DFT results

Formula & Space group & System & Method & Ca displacement from the ideal lattice site [Å] \\
\hline
3C-CSi & #216 & point defect Ca$_\text{Si}$, defect charge +1, spin magnetic moment 3 μ$_B$ & DFT-r2SCAN & 0.03 \\